Compound & Symmetry & Method & Remark & Formation energy referenced to the P4/mmm phases of V₃NbCo₂ and Hf₃NbCo₂ [meV atom⁻¹] \\
\hline
tetragonal Hf₅VNb₂Co₄ intermetallic & I4/mmm & r2SCAN & doubtful: the cell and its end members may not have kept one structure & -49.92 \\